## AlH(iPr-amd) adsorbed on Al-terminated Ni2Al3(10-11), iPr-amd: N,N'-diisopropylacetamidinate
rev-vdW-DF2 results
r_max(C–N), adsorbate-internal bonds: 1.57 Å
length of the Al–H bond in the adsorbed state: 1.60 Å

## reaction H2* → 2 H* on Al-terminated γ-TiAl(110) precovered with 13.9 N per nm², slab area 1.37 × 10⁻¹⁴ cm² per cell
optB88-vdW//rev-vdW-DF2 results
remark: the same calculation in rev-vdW-DF2 missed its lab check on clean surfaces' barriers; the layer has a lower arrangement that the search missed; the surface itself rearranges; counts from the reactant's rearranged layer; the top may be too high, as its layer is in a higher form than the reactant's; may include a further rebuilding of the surface; a lower path may have been missed
transition-state energy relative to the gas-phase reactant: 0.33 eV

## WSi2 [I4/mmm], N trapped at a vacancy of Si, N next to 1 Si and 4 W, including the vacancy's formation, N taken from NH3 with release of H2, removed Si referred to the pure element
r2SCAN+rVV10 on rescaled r2SCAN geometries results
remark: not checked against measurements; vacancy energies converge slowly with the cell's size in this crystal
E_sol (no ZPE): 4.30 eV
solution energy E_sol with r²SCAN ZPE: 3.86 eV

## a free-standing (001) film of 6 cation layers cut from antipolar orthorhombic (Pbca) ZrO2, indexed on a 10.1 × 5.3 × 5.1 Å cell, bare, doped with 2 La for Zr and 1 O vacancy per 53 Å² cell, dopants in the second cation layer
r2SCAN on r2SCAN+rVV10 geometries results
remark: the same calculation in r2SCAN+rVV10 missed its lab check; the doped film is only metastable with the dopants in the middle
energy change on moving La from the middle of the film to the given site (negative if favorable): -0.671 eV per La

## atomic I adsorbed on Ru(0001) precovered with 1.9 chd per nm², 1.59 nm² cell, chd: 1,3-cyclohexadiene
optB88-vdW//rev-vdW-DF2 results
remark: the same calculation in rev-vdW-DF2 missed its lab check on clean surfaces
adsorption energy E_ads (negative = bound): -3.58 eV

## Q³ α-cristobalite SiO2(101) surface (4.9 SiOH nm⁻²), band of the torsion of OH bonded to Si (one mode per cell) at the reacting site after the step O-H* + SiMe3(OMe) → O-SiMe2(OMe)* + CH4, computational cell 1.6 nm² in area
r2SCAN+rVV10 results
remark: the product may have lower forms; less sure, as it couples to atoms that were held
participation of the named motion in the band: 72 %

## bixbyite In2O3 [Ia-3], N on O's site next to Ti on In's site, charge +3, spin 1/2, on the In site with 6 O at a mean 2.19 Å, about C1 symmetry, nucleus: Ti with 5 O at 1.94 to 2.00 Å and 1 N at 1.97 Å, part of the defect, 1.97 Å from the atom with the most spin
DD-PBE0 on HSE06 geometries results
remark: not checked against measurements
nuclear quadrupole coupling constant CQ of ⁴⁷Ti: 45.3 MHz

## short-circuited Ni(001)/PbZr0.5Ti0.5O3(001)/Ni(001) capacitor with a tetragonal P4mm film, 17-cation-layer film ending in PbO, ordered cation arrangement, fcc Ni coherently strained to the film, monodomain
PBEsol on r2SCAN+rVV10 geometries results
remark: the same calculation in r2SCAN+rVV10 missed its lab check; an interface reacted; includes any change in the interface's bonding
ΔφBn on switching P from pointing toward the electrode to pointing away from it: 0.17 eV

## GaP, Re dopant on a Ga site (ReGa), chemical potentials referenced to the elemental phases
HSE results
remark: a hybrid suits this metal reservoir poorly; not checked against measurements
defect formation enthalpy with the Fermi energy at midgap: 2.48 eV
preferred defect charge q with the electron chemical potential at mid-gap: 0.00 e
E_form at the VBM (q = +1): 2.12 eV
E_form at the VBM (q = 0): 2.48 eV
E_form at the VBM (q = -1): 4.22 eV

## β-phase Si3N4 (0001) surface with areal densities of 6.0 NH2/nm² and 6.0 NH/nm², band of the antisymmetric N-H stretch of weakly hydrogen-bonded NH2 bonded to Si (one mode per cell) at the reacting site after the step N-H* + Hf(NEtMe)4 → N-Hf(NEtMe)3* + HNEtMe, computational cell 1.5 nm² in area
rev-vdW-DF2 results
remark: such values missed their lab check in r2SCAN+rVV10; the product may have lower forms
harmonic frequency ω: 3485 1/cm

## N vacancy with added F near the interface of Si3N4 on the polar faces of GaN, a-Si3N4/GaN(0001) Ga-face, interface 1, 1.2 Å into the a-Si3N4
r²SCAN results
remark: one site in one model; a metastable level in HSE06; the same calculation in HSE06 missed its lab check
ε(+2/+1) − E_VBM, GaN: 1.96 eV
ε(+1/0) − E_VBM, GaN: 1.46 eV

## cation-codoped polar orthorhombic Hf0.5Zr0.5O2 containing Al (9.38% of cation sites) and V (9.38% of cation sites), relaxed lattice parameters and positions (zero stress), one Hf13Zr13Al3V3O64 SQS, no configurational averaging
DFT-LDA results
remark: not checked against measurements
lattice parameter a: 5.197 Å
b lattice parameter: 4.926 Å
c-axis lattice constant: 4.971 Å